DFT results

formula & system & method & remark & ⟨ε_∞⟩ \\
\hline
tetragonal (P42/nmc) HfO2 with Y on 6.25% of the cation sites and compensating vacancies on 1.56% of the O sites & clamped to the polar phase's (111) plane at 0% biaxial strain, in its own lowest orientation, one quasi-random Hf30Y2O63 cell & r2SCAN meta-GGA & not checked against measurements; the tetragonal cell is distorted, and is tetragonal only on average & 4.64 \\
monoclinic (P21/c) HfO2 with Mo on 12.5% of the cation sites and compensating vacancies on 6.25% of the cation sites & stress-free, one quasi-random Hf26Mo4O64 cell & r²SCAN+rVV10 & not checked against measurements & 4.87 \\
tetragonal HfO2 in P42/nmc with Sn at 6.25% of the cation sites and uncompensated O vacancies at 1.56% of the O sites & stress-free, Hf30Sn2O63 SQS supercell, one configuration & HSE06 hybrid DFT & not checked against measurements; the tetragonal cell is distorted, and is tetragonal only on average & 4.49 \\
polar orthorhombic (Pca21) ZrO2 with Al on 12.5% of the cation sites, Ti on 6.25% of the cation sites and compensating vacancies on 3.12% of the O sites & stress-free, one quasi-random Zr26Al4Ti2O62 cell & r2SCAN meta-GGA & not checked against measurements & 4.81 \\
Ca-doped, O-deficient tetragonal ZrO2 (P42/nmc) with Ca on 3.12% of cation sites and compensating vacancies on 1.56% of O sites & Zr31CaO63 SQS supercell, one configuration, matched to the polar phase's (001) plane at -2% biaxial strain, own lowest-energy orientation & DFT-LDA & not checked against measurements & 5.53 \\
Ba-doped, O-deficient tetragonal ZrO2 (P42/nmc) with Ba on 6.25% of cation sites and compensating vacancies on 3.12% of O sites & Zr30Ba2O62 SQS supercell, one configuration, matched to the polar phase's (001) plane at -2% biaxial strain, own lowest-energy orientation & r²SCAN+rVV10 & not checked against measurements; the tetragonal cell is distorted, and is tetragonal only on average & 4.99 \\
Ca-doped, O-deficient tetragonal HfO2 (P42/nmc) with Ca on 6.25% of cation sites and compensating vacancies on 3.12% of O sites & Hf30Ca2O62 SQS supercell, one configuration, matched to the polar phase's (001) plane at -2% biaxial strain, own lowest-energy orientation & DFT-LDA & not checked against measurements; the tetragonal cell is distorted, and is tetragonal only on average & 5.06 \\
monoclinic HfO2 of space group P21/c doped with Al (12.5% of cation sites) and Si (6.25% of cation sites), compensated by vacancies on 3.12% of O sites & stress-free, Hf26Al4Si2O62 SQS supercell, one configuration & HSE06 hybrid DFT & not checked against measurements & 4.00 \\